{"compound": "V_O near the Al2O3/GaAs(001) interface (As-terminated GaAs)", "system": "5.9 Å into the amorphous Al2O3 from interface 1, the upper As-terminated (001) face of GaAs against Al2O3, total charge +1, reaction: H in the O vacancy → the vacancy + H on a nearby anion", "method": "r2SCAN", "remark": "one path at one site in one model; may include a change elsewhere in the stack; not checked against measurements", "activation barrier in the forward direction [eV]": 2.68}
{"compound": "O vacancy near the interface in HfO2/SiO2/Si(110)", "system": "0.4 Å into the amorphous SiO2 from interface 3, the second interface of SiO2 with HfO2, total charge 0, reaction: Si-Si + H2 → Si-H + H-Si", "method": "r2SCAN", "remark": "one path at one site in one model; the reactants have a lower arrangement; not checked against measurements", "activation barrier in the forward direction [eV]": 2.18, "ΔE = E_final − E_initial [eV]": -0.26}
{"compound": "O dangling bond (backed by two Hf) near the interface of amorphous HfO2 on monolayer MoS2", "system": "1.2 Å into the amorphous HfO2 from interface 1, total charge 0, reaction: O-H → bare O + H on a nearby anion", "method": "RPBE", "remark": "one path at one site in one model; not checked against measurements", "activation barrier in the forward direction [eV]": 0.74}
{"compound": "a regular Si-Si bond near the interface of SiO2 on relaxed Si0.5Ge0.5(001)", "system": "0.7 Å into the Si0.5Ge0.5 from interface 2, total charge 0, reaction: Si-Si + H2O → Si-OH + H-Si", "method": "r2SCAN", "remark": "one path at one site in one model; not checked against measurements", "activation barrier in the forward direction [eV]": 1.75, "reverse energy barrier [eV]": 1.55, "ΔE = E_final − E_initial [eV]": 0.20}
{"compound": "regular carbon-carbon bond close to the polar-face 4H-SiC/SiO2 interface in model 4", "system": "1.1 Å into the 4H-SiC from interface 1, the Si face, (0001), of 4H-SiC against SiO2, total charge 0, reaction: C-C + H2S → C-SH + H-C", "method": "HSE06", "remark": "one path at one site in one model; an end point may not be fully relaxed; more than one step, with one saddle converged; not checked against measurements", "activation barrier in the forward direction [eV]": 3.13}
{"compound": "In dangling bond (back-bonded to two P and one O) near the Al2O3/In-terminated InP(001) interface", "system": "0.4 Å into the InP from interface 2, the lower cation-terminated (001) face of InP against Al2O3, total charge 0, reaction: In• + HCl → In-Cl + H", "method": "r2SCAN+rVV10", "remark": "one path at one site in one model; the released atom ends up bonded, not free; may include a change elsewhere in the stack; not checked against measurements", "activation barrier in the forward direction [eV]": 0.20, "reverse energy barrier [eV]": 1.62, "ΔE = E_final − E_initial [eV]": -1.42}
{"compound": "O vacancy near the interface of a SiO2 layer on the polar faces of Al0.25Ga0.75N", "system": "1.1 Å into the amorphous SiO2 from interface 2, the N face, (000-1), of Al0.25Ga0.75N against SiO2, total charge 0, reaction: Si-Si + H2 → Si-H + H-Si", "method": "HISS", "remark": "one path at one site in one model; not checked against measurements", "activation barrier in the forward direction [eV]": 2.63, "reverse energy barrier [eV]": 2.07, "ΔE = E_final − E_initial [eV]": 0.57}
{"compound": "an O vacancy near the interface of Al2O3 on GaN(0001)", "system": "1.1 Å into the amorphous Al2O3 from interface 1, the Ga face, (0001), of GaN against Al2O3, total charge +2, reaction: H in the O vacancy + H on a nearby anion → the vacancy + H2", "method": "HISS", "remark": "one path at one site in one model; not checked against measurements", "activation barrier in the forward direction [eV]": 0.73, "reverse energy barrier [eV]": 0.41, "ΔE = E_final − E_initial [eV]": 0.32}